β-trisilicon tetranitride, C–H defect pair (C_{Si}–H_{i}), total spin moment of 1 μB in the -2 charge state and 0 μB in the -3 charge state, with a metastable structure in the -3 charge state by r²SCAN (remark: it has rearranged away from the named sites; one charge is never the lowest (negative U); the carrier changes its orbital on the way; such barriers missed their lab check, and real ones can be far lower) => classical electron-capture energy barrier from the crossing of the configuration-coordinate curves, initial charge -2 0.07 eV, ΔEb for e⁻ capture (Marcus), initial charge state -2 0.04 eV, Marcus activation energy for hole capture by the defect in charge state -3 0.55 eV
zinc monoxide, Pd dopant on a Zn site (Pd_{Zn}), net magnetization 3 μB (q = +1), 2 μB (q = 0) by DD-r²SCAN (remark: from an extrapolated curve; such barriers missed their lab check, and real ones can be far lower) => classical electron-capture energy barrier from the crossing of the configuration-coordinate curves, initial charge +1 0.31 eV
beta-gallium sesquioxide (C2/m), Hg dopant on a Ga site (Hg_{Ga}), Ga sublattice position coordinated by 6 O atoms, mean separation 2.00 Å, total spin magnetization 1 μB (charge state 0), 0 μB (charge state -1) by HISS (remark: such barriers missed their lab check, and real ones can be far lower) => classical electron-capture energy barrier from the crossing of the configuration-coordinate curves, initial charge 0 0.89 eV, ΔEb for e⁻ capture (Marcus), initial charge state 0 1.04 eV
monoclinic hafnium(IV) oxide (P21/c), Br dopant on an O site (Br_{O}), O sublattice position coordinated by 3 Hf atoms, mean separation 2.08 Å, total spin magnetization 0 μB (charge state +1), 1 μB (charge state 0) by r²SCAN (remark: from an extrapolated curve; such barriers missed their lab check, and real ones can be far lower) => classical electron-capture energy barrier from the crossing of the configuration-coordinate curves, initial charge +1 0.07 eV, ΔEb for e⁻ capture (Marcus), initial charge state +1 0.09 eV
4H-carborundum, vacancy–vacancy defect pair (V_{C}–V_{C}), both on k sites of C, spin moment 1 μB in charge state -1 and 0 μB in charge state -2 by HISS (remark: such barriers missed their lab check, and real ones can be far lower) => classical electron-capture energy barrier from the crossing of the configuration-coordinate curves, initial charge -1 0.00 eV, ΔEb for e⁻ capture (Marcus), initial charge state -1 0.00 eV
wurtzite AlN (P63mc), Hg on Al's site, net spin 1 μB at charge 0 and 0 μB at charge -1 by DD-r²SCAN (remark: from an extrapolated curve; such barriers missed their lab check, and real ones can be far lower) => classical hole capture barrier at charge -1 from the configuration coordinate diagram 0.56 eV
germanium, Ir at a substitutional site (Ir_{Ge}), net magnetization 1 μB (q = 0), 0 μB (q = -1) by DD-r²SCAN (remark: the spin is unsure; the carrier changes its orbital on the way; from an extrapolated curve; such barriers missed their lab check, and real ones can be far lower) => classical electron-capture energy barrier from the crossing of the configuration-coordinate curves, initial charge 0 0.00 eV, classical hole capture barrier at charge -1 from the configuration coordinate diagram 0.22 eV
baddeleyite (zirconium(IV) oxide), Cr dopant on a Zr site (Cr_{Zr}), net magnetization 2 μB (q = 0), 3 μB (q = -1) by DD-r²SCAN (remark: such barriers missed their lab check, and real ones can be far lower) => classical electron-capture energy barrier from the crossing of the configuration-coordinate curves, initial charge 0 1.66 eV, ΔEb for e⁻ capture (Marcus), initial charge state 0 1.99 eV
gallium mononitride, Sb dopant on a Ga site (Sb_{Ga}), net magnetization 1 μB (q = +1), 0 μB (q = 0) by r²SCAN (remark: one vibration describes it poorly; from an extrapolated curve; such barriers missed their lab check, and real ones can be far lower) => classical hole capture barrier at charge 0 from the configuration coordinate diagram 0.31 eV
elemental silicon, Ti interstitial defect (Ti_{i}), net magnetization 2 μB (q = +2), 3 μB (q = +1) by HSE06 (remark: this level is far from its measurements; from an extrapolated curve; such barriers missed their lab check, and real ones can be far lower) => classical hole capture barrier at charge +1 from the configuration coordinate diagram 0.02 eV
ordered Hf0.5Zr0.5O2 (Pc), Ga dopant on a Hf site (Ga_{Hf}), net magnetization 1 μB (q = 0), 0 μB (q = -1) by HISS (remark: the same atoms are lower as another defect; the host also self-traps holes; such barriers missed their lab check, and real ones can be far lower) => classical hole capture barrier at charge -1 from the configuration coordinate diagram 0.00 eV, Marcus activation energy for hole capture by the defect in charge state -1 0.00 eV
alpha-quartz silicon(IV) oxide (P3221), Pt dopant on a Si site (Pt_{Si}), total spin moment of 1 μB in the -1 charge state and 0 μB in the -2 charge state, with a metastable structure in the -2 charge state by HSE06 (remark: the carrier changes its orbital on the way; such barriers missed their lab check, and real ones can be far lower) => classical electron-capture energy barrier from the crossing of the configuration-coordinate curves, initial charge -1 0.37 eV, ΔEb for e⁻ capture (Marcus), initial charge state -1 0.38 eV
A-type lanthanum sesquioxide, Al dopant on a La site (Al_{La}), net magnetization 0 μB (q = 0), 1 μB (q = -1) by DD-r²SCAN (remark: depends on the cell's size; from an extrapolated curve; such barriers missed their lab check, and real ones can be far lower) => classical electron-capture energy barrier from the crossing of the configuration-coordinate curves, initial charge 0 0.02 eV, ΔEb for e⁻ capture (Marcus), initial charge state 0 0.02 eV
zinc-blende SiGe (F-43m), B on Ge's site next to a vacancy of Si, an ordered alloy, net spin 0 μB at charge +1 and 1 μB at charge 0 by HSE06 (remark: the carrier changes its orbital on the way; from an extrapolated curve; such barriers missed their lab check, and real ones can be far lower) => classical electron-capture energy barrier from the crossing of the configuration-coordinate curves, initial charge +1 1.71 eV
indium gallium zinc oxide (P2/m), Se dopant on an O site (Se_{O}), cation-ordered structure, O site coordinated by 1 Ga + 3 In, average distance 2.15 Å, total magnetic moment 1 μB for q = +1 and 0 μB for q = 0, metastable configuration for q = +1 by HSE06 (remark: one charge is never the lowest (negative U); the carrier changes its orbital on the way; from an extrapolated curve; such barriers missed their lab check, and real ones can be far lower) => classical hole capture barrier at charge 0 from the configuration coordinate diagram 0.00 eV
α-Al2O3 (R-3c), interstitial Au, net spin 0 μB at charge +1 and 1 μB at charge 0, in a metastable form at charge 0 by HISS (remark: one charge is never the lowest (negative U); it has rearranged away from the named sites; from an extrapolated curve; such barriers missed their lab check, and real ones can be far lower) => classical electron-capture energy barrier from the crossing of the configuration-coordinate curves, initial charge +1 0.01 eV, ΔEb for e⁻ capture (Marcus), initial charge state +1 0.05 eV